DFT results

HSE06 (partly with r2SCAN force constants) + T-matrix and Boltzmann transport gives tin at the aluminum position in AlAs (charge +1, no free-carrier scattering, 1e20 defects/cm³) (remark: the same calculation in r2SCAN missed its lab check on dopants that give free carriers; the defect's scattering is probably a little low) a phonon thermal conductivity kph at 300 K for a Casimir length of 20 nm of 7.49 W/m-K, a phonon thermal conductivity kph at 300 K for a Casimir length of 100 nm of 16.0 W/m-K and a phonon thermal conductivity kph at 300 K for a Casimir length of 1000 nm of 27.6 W/m-K.

r2SCAN+rVV10 on rescaled rev-vdW-DF2 geometries gives Ni in place of one Ir atom 4.4 Å below the Al/Ir-terminated IrAl(110) surface (remark: the same calculation in rev-vdW-DF2 missed its lab check on pure metals) a substitution energy relative to bulk Ir and ferromagnetic bulk Ni of 0.97 eV.

PBEsol ΔSCF on HSE06 geometries gives an O atom (bonded to 2 Si at 1.64 to 1.65 Å with an angle of 152°; 1.6 Å from the defect's centre; 0.1 Å into the Si from the Si/SiO2 interface at the channel's lower face) at a Si dangling bond (backed by two Si and one O) (charge 0; spin moment 1 μB; 0.6 Å into the Si from the Si/SiO2 interface at the channel's lower face) in a stack of HfO2/SiO2 on Si(001) (model 2) (remark: atoms' shifts narrowly missed their lab check; one small model of the interface; includes this model's interface dipole) an initial-state part of the O 1s shift (relative to the mean line inside the amorphous SiO2 on the channel's upper face without the defect) of -0.26 eV and a final-state (screening) part of the O 1s shift (relative to the mean line inside the amorphous SiO2 on the channel's upper face without the defect) of -1.17 eV.

HSE06 on r2SCAN+rVV10 geometries gives Al,Ti-codoped m-HfO2 (P21/c), 12.5% Al and 6.25% Ti per cation site, compensating V_O on 3.12% of O sites (stress-free, one quasi-random Hf26Al4Ti2O62 cell) (remark: not checked against measurements) a computed band gap (counting any defect levels) of 4.60 eV.

RPBE on r2SCAN geometries gives Li on Nb's site at the top of the slip by 1/2[1-11] on (110) in Nb (Im-3m) (remark: not checked against measurements) a segregation energy at the site closest to the fault plane (negative = bound) of -0.162 eV.

scalar-relativistic r2SCAN predicts that a pair of neutral Y and Te atoms in vacuum (lowest electronic state found, spin-unrestricted) has a S² expectation value at an internuclear distance of 0.8 Å of 0.75, a S² expectation value at an internuclear distance of 0.9 Å of 0.75, a S² expectation value at an internuclear distance of 1 Å of 0.75, a S² expectation value at an internuclear distance of 1.1 Å of 0.75, a S² expectation value at an internuclear distance of 1.2 Å of 3.76 and a S² expectation value at an internuclear distance of 1.3 Å of 3.76.

r2SCAN-D4//PBE0-D3(BJ) gives the gas-phase reaction WO2Cl2 → WO2Cl + Cl a reaction enthalpy for bond cleavage at 298 K of 457.0 kJ/mol.

rev-vdW-DF2//r2SCAN+rVV10 predicts that the reaction AlMe3 → AlMe2* + Me* (AlMe3 = trimethylaluminium) at a full inhibitor layer of butanethiol (bound by BuSH → C4H9* + S* + ½ H2; 2.7 per nm²) on bare (110) face of tungsten (1.48 nm² cell) (remark: not checked against measurements; the inhibitors move aside, over an unknown barrier) has a reaction energy to the adsorbed products, relative to the separated reactants of -0.81 eV.